Computed values

| Compound | Case | Theory | Principal ¹³C hyperfine value (smallest in size) [MHz] | Principal ¹³C hyperfine value (middle in size) [MHz] | Principal ¹³C hyperfine value (largest in size) [MHz] | Core-polarization part of the isotropic ¹³C hyperfine coupling [MHz] |
|---|---|---|---|---|---|---|
| 4H-carborundum | Feᵢ defect, 4H polytype, charge -1, spin 1/2, about C1 symmetry, nucleus: C with 4 Si at 1.78 to 1.94 Å and 1 Fe at 2.02 Å, 2.02 Å from the atom with the most spin | HSE06 | -5.04 | -10.1 | -11.1 | 0.34 |